r²SCAN+rVV10 gives an unsupported w-ZnO(10$\bar{1}$0) film (P6_3mc, 6 cation layers) (2×1 cell with bare faces: 1 Be substituted for Zn, 34 Å² cell, dopant layer = 2nd cation layer from the surface) (remark: not checked against measurements) a mean bond-vector displacement upon doping in cation plane 1 from the face nearest the dopants of 0.12 Å, a mean bond-vector displacement upon doping in cation plane 2 from the face nearest the dopants of 0.20 Å, a mean bond-vector displacement upon doping in cation plane 3 from the face nearest the dopants of 0.06 Å, a mean bond-vector displacement upon doping in cation plane 4 from the face nearest the dopants of 0.03 Å, a mean bond-vector displacement upon doping in cation plane 5 from the face nearest the dopants of 0.01 Å and a mean bond-vector displacement upon doping in cation plane 6 from the face nearest the dopants of 0.01 Å.
r²SCAN+rVV10 predicts that a free-standing HfO$_{2}$ slab (parent phase: tetragonal P42/nmc, orientation: (101), cation layers: 6) (orientation referred to a 3.6 × 3.6 × 5.2 Å cell, 1×2 in-plane repeat, clean slab, 2 La replacing Hf and 1 O vacancy per 89 Å² lateral cell, dopants in the second cation plane) (remark: not checked against measurements; the doped film is only metastable) has a mean bond-vector displacement upon doping in cation plane 1 from the face nearest the dopants of 0.50 Å, a mean bond-vector displacement upon doping in cation plane 2 from the face nearest the dopants of 0.42 Å, a mean bond-vector displacement upon doping in cation plane 3 from the face nearest the dopants of 0.14 Å, a mean bond-vector displacement upon doping in cation plane 4 from the face nearest the dopants of 0.05 Å, a mean bond-vector displacement upon doping in cation plane 5 from the face nearest the dopants of 0.02 Å and a mean bond-vector displacement upon doping in cation plane 6 from the face nearest the dopants of 0.02 Å.
r²SCAN+rVV10 predicts that a free-standing (101) film of 6 cation layers cut from tetragonal (P42/nmc) HfO2 (indexed on a 3.6 × 3.6 × 5.2 Å cell, with 2 H2O taken up on each face, doped with 2 N for O and 1 O vacancy per 45 Å² cell, dopants in the middle layers) (remark: not checked against measurements; sensitive to the arrangement of H) has an average bond-vector distortion on doping, cation layer 1 counted from the higher-vacuum-level face of the undoped film of 0.03 Å, an average bond-vector distortion on doping, cation layer 2 counted from the higher-vacuum-level face of the undoped film of 0.11 Å, an average bond-vector distortion on doping, cation layer 3 counted from the higher-vacuum-level face of the undoped film of 0.44 Å, an average bond-vector distortion on doping, cation layer 4 counted from the higher-vacuum-level face of the undoped film of 0.56 Å, an average bond-vector distortion on doping, cation layer 5 counted from the higher-vacuum-level face of the undoped film of 0.43 Å and an average bond-vector distortion on doping, cation layer 6 counted from the higher-vacuum-level face of the undoped film of 0.19 Å.
r²SCAN+rVV10 gives a free-standing ZrO$_{2}$ slab (parent phase: tetragonal P42/nmc, orientation: (101), cation layers: 6) (Miller indices based on a 3.6 × 3.6 × 5.2 Å unit cell, unpassivated, 2 Lu_Zr + 1 V_O per 45 Å² cell, Lu in the surface cation layer) (remark: not checked against measurements) a mean bond-vector displacement upon doping in cation plane 1 from the face nearest the dopants of 0.47 Å, a mean bond-vector displacement upon doping in cation plane 2 from the face nearest the dopants of 0.23 Å, a mean bond-vector displacement upon doping in cation plane 3 from the face nearest the dopants of 0.06 Å, a mean bond-vector displacement upon doping in cation plane 4 from the face nearest the dopants of 0.02 Å, a mean bond-vector displacement upon doping in cation plane 5 from the face nearest the dopants of 0.02 Å and a mean bond-vector displacement upon doping in cation plane 6 from the face nearest the dopants of 0.05 Å.
r²SCAN+rVV10 predicts that a Pca2_1 ZrO$_{2}$ (001) slab in vacuum (6 cation layers) (polar axis [001], (1×2) slab, 2 OH⁻/H⁺ adsorbed on the positive/negative faces and 1 Zr-site Ce per 53 Å² cell, dopants in the first cation layer of the negatively polarized face) (remark: not checked against measurements) has a layer-resolved mean bond-vector change on doping, cation layer 1 from the positive polar surface of 0.00 Å, a layer-resolved mean bond-vector change on doping, cation layer 2 from the positive polar surface of 0.01 Å, a layer-resolved mean bond-vector change on doping, cation layer 3 from the positive polar surface of 0.02 Å, a layer-resolved mean bond-vector change on doping, cation layer 4 from the positive polar surface of 0.05 Å, a layer-resolved mean bond-vector change on doping, cation layer 5 from the positive polar surface of 0.21 Å and a layer-resolved mean bond-vector change on doping, cation layer 6 from the positive polar surface of 0.33 Å.
r²SCAN+rVV10 gives a free-standing (-111) film of 6 cation layers cut from monoclinic (P21/c) ZrO2 (bare, doped with 1 Si for Zr per 44 Å² cell, dopants in the second cation layer) (remark: not checked against measurements) a mean bond-vector displacement upon doping in cation plane 1 from the face nearest the dopants of 0.26 Å, a mean bond-vector displacement upon doping in cation plane 2 from the face nearest the dopants of 0.38 Å, a mean bond-vector displacement upon doping in cation plane 3 from the face nearest the dopants of 0.07 Å, a mean bond-vector displacement upon doping in cation plane 4 from the face nearest the dopants of 0.03 Å, a mean bond-vector displacement upon doping in cation plane 5 from the face nearest the dopants of 0.01 Å and a mean bond-vector displacement upon doping in cation plane 6 from the face nearest the dopants of 0.01 Å.
r²SCAN+rVV10 gives a free-standing (-111) film of 6 cation layers cut from monoclinic (P21/c) Hf0.5Zr0.5O2 (Hf and Zr in alternate planes, bare, doped with 2 Ga for Hf and 1 O vacancy per 44 Å² cell, dopants in the second cation layer) (remark: not checked against measurements; includes a move of the O vacancy to the surface) a mean bond-vector displacement upon doping in cation plane 1 from the face nearest the dopants of 0.92 Å, a mean bond-vector displacement upon doping in cation plane 2 from the face nearest the dopants of 0.56 Å, a mean bond-vector displacement upon doping in cation plane 3 from the face nearest the dopants of 0.21 Å, a mean bond-vector displacement upon doping in cation plane 4 from the face nearest the dopants of 0.11 Å, a mean bond-vector displacement upon doping in cation plane 5 from the face nearest the dopants of 0.06 Å and a mean bond-vector displacement upon doping in cation plane 6 from the face nearest the dopants of 0.04 Å.
r²SCAN+rVV10 gives a free-standing (100) film of 6 cation layers cut from β (C2/m) Ga2O3 (indexed on a 12.2 × 3.0 × 5.8 Å cell, 2×1 cell, bare, doped with 1 Sc for Ga per 35 Å² cell, dopants in the middle layers) (remark: not checked against measurements) a mean change on doping in the bond vectors of cation layer 1, counted from the surface, mean of both faces of 0.01 Å, a mean change on doping in the bond vectors of cation layer 2, counted from the surface, mean of both faces of 0.02 Å and a mean change on doping in the bond vectors of cation layer 3, counted from the surface, mean of both faces of 0.05 Å.
r²SCAN+rVV10 gives a free-standing HfO$_{2}$ slab (parent phase: tetragonal P42/nmc, orientation: (101), cation layers: 6) (indexed with a = 3.6 Å, b = 3.6 Å, c = 5.2 Å, clean slab, 2 Hf replaced by Sm in the middle layers, with 1 O vacancy, per 45 Å² cell) (remark: not checked against measurements; the doped film is only metastable) a mean change on doping in the bond vectors of cation layer 1, counted from the surface, mean of both faces of 0.20 Å, a mean change on doping in the bond vectors of cation layer 2, counted from the surface, mean of both faces of 0.29 Å and a mean change on doping in the bond vectors of cation layer 3, counted from the surface, mean of both faces of 0.27 Å.
r²SCAN+rVV10 predicts that a free-standing (001) film of 6 cation layers cut from monoclinic (P21/c) ZrO2 (2×1 cell, bare, doped with 2 N for O and 1 O vacancy per 54 Å² cell, dopants in the middle layers) (remark: not checked against measurements; the doped film is only metastable) has a mean change on doping in the bond vectors of cation layer 1, counted from the surface, mean of both faces of 0.06 Å, a mean change on doping in the bond vectors of cation layer 2, counted from the surface, mean of both faces of 0.08 Å and a mean change on doping in the bond vectors of cation layer 3, counted from the surface, mean of both faces of 0.27 Å.
r²SCAN+rVV10 predicts that a free-standing Hf$_{0.5}$Zr$_{0.5}$O$_{2}$ slab (parent phase: tetragonal P42/nmc, orientation: (101), cation layers: 6) (indexed on a 3.6 × 3.6 × 5.2 Å cell, Hf and Zr in alternate planes, bare, doped with 2 N for O and 1 O vacancy per 45 Å² cell, dopants in the outermost cation layer) (remark: not checked against measurements; the doped film is only metastable) has a mean bond-vector displacement upon doping in cation plane 1 from the face nearest the dopants of 0.51 Å, a mean bond-vector displacement upon doping in cation plane 2 from the face nearest the dopants of 0.23 Å, a mean bond-vector displacement upon doping in cation plane 3 from the face nearest the dopants of 0.06 Å, a mean bond-vector displacement upon doping in cation plane 4 from the face nearest the dopants of 0.02 Å, a mean bond-vector displacement upon doping in cation plane 5 from the face nearest the dopants of 0.01 Å and a mean bond-vector displacement upon doping in cation plane 6 from the face nearest the dopants of 0.02 Å.
r²SCAN+rVV10 predicts that a free-standing (100) film of 6 cation layers cut from polar orthorhombic (Pca21) ZrO2 (polar axis c, 1×2 cell, bare, doped with 1 Ca for Zr and 1 O vacancy per 51 Å² cell, dopants in the outermost cation layer) (remark: not checked against measurements; the doped film is only metastable) has a mean bond-vector displacement upon doping in cation plane 1 from the face nearest the dopants of 0.73 Å, a mean bond-vector displacement upon doping in cation plane 2 from the face nearest the dopants of 0.46 Å, a mean bond-vector displacement upon doping in cation plane 3 from the face nearest the dopants of 0.21 Å, a mean bond-vector displacement upon doping in cation plane 4 from the face nearest the dopants of 0.09 Å, a mean bond-vector displacement upon doping in cation plane 5 from the face nearest the dopants of 0.06 Å and a mean bond-vector displacement upon doping in cation plane 6 from the face nearest the dopants of 0.04 Å.
r²SCAN+rVV10 gives a free-standing (001) slab of monoclinic (P21/c) ZrO$_{2}$ with 6 cation layers (2×1, bare, 2 Dy for Zr and 1 O vacancy per cell (54 Å²), dopants in the cation layer just beneath the outermost one) (remark: not checked against measurements; includes a lasting rearrangement of the host) a mean bond-vector displacement upon doping in cation plane 1 from the face nearest the dopants of 0.74 Å, a mean bond-vector displacement upon doping in cation plane 2 from the face nearest the dopants of 0.43 Å, a mean bond-vector displacement upon doping in cation plane 3 from the face nearest the dopants of 0.06 Å, a mean bond-vector displacement upon doping in cation plane 4 from the face nearest the dopants of 0.03 Å, a mean bond-vector displacement upon doping in cation plane 5 from the face nearest the dopants of 0.01 Å and a mean bond-vector displacement upon doping in cation plane 6 from the face nearest the dopants of 0.01 Å.
r²SCAN+rVV10 predicts that a free-standing (001) film of 6 cation layers cut from polar orthorhombic (Pca21) HfO2 (polar axis c, 1×2 cell, with 2 × (OH⁻ added on the positive face and H⁺ added on the negative face), doped with 1 Ce for Hf per 52 Å² cell, dopants in the outermost cation layer at the polarization's negative face) (remark: not checked against measurements) has a layer-resolved mean bond-vector change on doping, cation layer 1 from the positive polar surface of 0.00 Å, a layer-resolved mean bond-vector change on doping, cation layer 2 from the positive polar surface of 0.01 Å, a layer-resolved mean bond-vector change on doping, cation layer 3 from the positive polar surface of 0.02 Å, a layer-resolved mean bond-vector change on doping, cation layer 4 from the positive polar surface of 0.04 Å, a layer-resolved mean bond-vector change on doping, cation layer 5 from the positive polar surface of 0.20 Å and a layer-resolved mean bond-vector change on doping, cation layer 6 from the positive polar surface of 0.34 Å.
r²SCAN+rVV10 predicts that a free-standing ($\bar{1}$11) slab of monoclinic (P21/c) ZrO$_{2}$ with 6 cation layers (2 × 1 lateral supercell, no passivation, Y_Zr ×2 and V_O ×1 per 89 Å² cell, dopants in the mid-slab layers) (remark: not checked against measurements) has a mean change on doping in the bond vectors of cation layer 1, counted from the surface, mean of both faces of 0.03 Å, a mean change on doping in the bond vectors of cation layer 2, counted from the surface, mean of both faces of 0.06 Å and a mean change on doping in the bond vectors of cation layer 3, counted from the surface, mean of both faces of 0.15 Å.
r²SCAN+rVV10 gives a free-standing (0001) film of 7 cation layers cut from wurtzite (P63mc) AlN (2×2 cell, with 3 × (OH⁻ added on the positive face and H⁺ added on the negative face), doped with 1 Y for Al per 33 Å² cell, dopants in the outermost cation layer at the polarization's positive face) (remark: not checked against measurements; includes a lasting rearrangement of the host) a layer-resolved mean bond-vector change on doping, cation layer 1 from the positive polar surface of 0.73 Å, a layer-resolved mean bond-vector change on doping, cation layer 2 from the positive polar surface of 0.12 Å, a layer-resolved mean bond-vector change on doping, cation layer 3 from the positive polar surface of 0.04 Å, a layer-resolved mean bond-vector change on doping, cation layer 4 from the positive polar surface of 0.01 Å, a layer-resolved mean bond-vector change on doping, cation layer 5 from the positive polar surface of 0.00 Å and a layer-resolved mean bond-vector change on doping, cation layer 6 from the positive polar surface of 0.00 Å.